DFT results

transition state of the gas-phase ligand exchange NbBr5 + Al(N(CH3)2)3 → Nb(N(CH3)2)Br4 + Al(N(CH3)2)2Br, singlet path, step 2 of 2 by ωB97X-D3(BJ) → Al–Br distance (bond formed in the reaction) 2.38 angstrom, Al-Br Mayer bond order (bond formed by the reaction) 0.63
post-reaction complex of the ligand exchange BH2Br + AlH3 → BH3 + AlH2Br in the gas phase, singlet by ωB97X-D3(BJ) → Al–Br distance (bond formed in the reaction) 2.24 angstrom, Al-Br Mayer bond order (bond formed by the reaction) 1.20